AsH3/Si(100)-p(2×2), clean surface with buckled dimers, coverage 0.85 per nm², intact | r2SCAN+rVV10 (remark: this method missed its lab check; at best metastable, as a reacted form is lower in r2SCAN+rVV10) | adsorption energy (negative if bound) -1.00 eV
rocksalt-structured GaN with substitutional Sc at a cation fraction of 12.5%, stress-free, one quasi-random Ga42Sc6N48 cell | LDA | lattice constant a 4.219 Å
reaction C2H5Cl(g) + e⁻ → CH3CHCl⁻(g) + H(g), parent molecule: chloroethane | B2GP-PLYP-D3(BJ)//ωB97X-D3(BJ) (remark: not checked against measurements) | thermochemical threshold energy at 0 K 3.61 eV
reaction Ru(dmbd)(CO)3(g) + 15 O3(g) → Ru(s) + 9 CO2(g) + 5 H2(g) + 15 O2(g), dmbd: 2,3-dimethylbutadiene | CCSD(T) with measured sublimation enthalpies | reaction enthalpy at 298 K -54.12 eV
the gas-phase abstraction MoOCl3 + H → MoOCl2 + HCl | transition-state theory with Eckart tunneling on ωB97M-V//ωB97X-D3(BJ) (remark: not checked against measurements) | log10 of the reaction probability per collision (100 °C, high-pressure limit) -5.4 | log10 of the reaction probability per collision (200 °C, high-pressure limit) -4.8 | log10 of the reaction probability per collision (300 °C, high-pressure limit) -4.3 | log10 of the reaction probability per collision (400 °C, high-pressure limit) -3.9
H interstitial in amorphous In-Zn-O (In:Zn = 1:1), charge -1, as a hydroxyl whose O is bonded to Zn at 2.08 Å, In at 2.25 Å, In at 2.39 Å, with the next O 1.64 Å from H | r²SCAN (remark: a learned potential made the glass; this method's wavenumbers just missed their lab check) | harmonic O-H stretch wavenumber 2970 cm-1 | O-H bond length 1.002 Å | Bader charge of H 0.60 e
clean Cu(100) surface after uptake of 1.0 O atoms/nm², reaction O(g) → O(surface), 1.01 nm² cell | rev-vdW-DF2//r2SCAN+rVV10 (remark: r2SCAN+rVV10 missed its lab check) | mean reaction energy (from zero up to this coverage) -5.09 eV
transition state for the gas-phase ligand-exchange reaction Rh(CH2CHCH2)3 + SiCl4 → Rh(CH2CHCH2)2Cl + SiCl3CH2CHCH2, singlet path | ωB97X-D3(BJ) | Rh-C distance (breaking bond) 2.16 Å | Rh-C Mayer bond order (breaking bond) 0.78 | Si-Cl distance (breaking bond) 2.08 Å | Si-Cl Mayer bond order (breaking bond) 1.02 | Rh-Cl distance (forming bond) 2.50 Å | Rh-Cl Mayer bond order (forming bond) 0.35